{"formula": "cubic iron", "sg": "Im-3m", "case": "shear plane (123), shear direction [11-1], remaining stresses zero", "xc": "PBEsol", "minimum Fe–Fe distance at maximum stress among atoms that are neighbors in the unstrained crystal [Å]": 2.39, "length of the longest original Fe–Fe bond at the stress maximum [Å]": 3.06}